Compound	Case	Theory	Remark	Conduction band minimum below the vacuum level [eV]
TiPtS3Se	sheet, on the lattice of SnPtS3Se	r2SCAN meta-GGA	doubtful	5.55